Compound; Symmetry; Functional; Formation energy from the elements [eV per atom]
tetragonal AgCuHgSnTe₄; No. 82; r2SCAN+rVV10; -0.16
monoclinic Lu₃Zr₄N₈; No. 12; r2SCAN; -1.86